Computed values

## olivine MnPO4
r²SCAN+U results
magnetic moment: 0.0 Bohr magnetons per atom